r²SCAN run on IrRu (11-20) (space group P-6m2), 6.8-Å-thick slab finished: electron work function = 4.62 eV
r²SCAN run on Zr2B (space group R-3m), S substituting for B, 1 in 8 finished: substitution energy E_sub = 2.13 eV
r²SCAN run on Cd4Mg3S4Se3 (space group P1), V(S)⁰ center (next to 1 Cd and 3 Mg), 28 atoms per supercell, pure elements as reference finished: energy of formation = 4.00 eV
r²SCAN+SOC run on GaZn3La2Ge4 (space group P-4m2), Ga(Ge)⁰ center (site 2 of 3), 30-site supercell finished: N(E) within ~0.4 eV of E_F = 0.305 states/eV per atom
HSE03 run on SnGa5Ba5 (space group P-6m2), Pb(Ga) center (3-fold site), 1-in-20 replacement finished: N(E) within ~0.4 eV of E_F = 0.308 states/eV per atom
HISS run on NiF3 (space group R-3), (11-20) surface, 4.8 Å film (remark: doubtful: it includes the strain energy of another functional's geometry) finished: surface energy per unit area = 0.23 J/m2
GGA-PBEsol run on Mg3Pt3Al2 (space group P63/mcm), In substituting for Mg, 1 in 12 finished: substitution energy E_sub = 0.23 eV
PET-OMat-S (machine-learned potential) run on Sc4CS3 (space group I4/mmm) finished: elastic tensor component C44 = 53.22 GPa, isotropic Poisson ratio (VRH) = 0.226, longitudinal acoustic velocity (polycrystalline average) = 7.385 km s⁻¹, speed of sound (shear waves, polycrystal) = 4.395 km s⁻¹, Debye temperature from elastic constants = 566.4 K